Computed values

P42/mnm TiO2(100) on P213 FeSi(100)
functional: r2SCAN+rVV10
interfacial work of separation: 1.38 J/m2
minimum atom–atom distance between film and substrate: 1.74 Å
interface dipole Δ: 0.66 eV